Q: What does r²SCAN+rVV10 give for a free-standing (011) film of 8 cation layers cut from monoclinic (P21/c) Hf0.5Zr0.5O2 (Hf and Zr in alternate planes, with 1 H2O taken up on each face per 38 Å² cell) (remark: not checked against measurements)?
A: The spacing between cation layers 1 and 2 (counted from the surface, mean of both faces) is 1.413 Å, the spacing between cation layers 2 and 3 (counted from the surface, mean of both faces) is 2.204 Å, the spacing between cation layers 3 and 4 (counted from the surface, mean of both faces) is 1.517 Å and the spacing between cation layers 4 and 5 (counted from the surface, mean of both faces) is 2.163 Å.

Task: estimate the r²SCAN+rVV10 result for an m-ZrO2 (101) slab in vacuum (P21/c, 5 cation layers) (bare) (remark: not checked against measurements).
Answer: spacing between cation layers 1 and 2 (counted from the surface, mean of both faces) 1.226 Å and spacing between cation layers 2 and 3 (counted from the surface, mean of both faces) 1.966 Å

Task: estimate the r²SCAN+rVV10 result for an m-HfO2 (001) slab in vacuum (P21/c, 8 cation layers) (with 2 H2O taken up on each face per 26 Å² cell) (remark: not checked against measurements).
Answer: spacing between cation layers 1 and 2 (counted from the surface, mean of both faces) 2.617 Å, spacing between cation layers 2 and 3 (counted from the surface, mean of both faces) 2.593 Å, spacing between cation layers 3 and 4 (counted from the surface, mean of both faces) 2.594 Å and spacing between cation layers 4 and 5 (counted from the surface, mean of both faces) 2.593 Å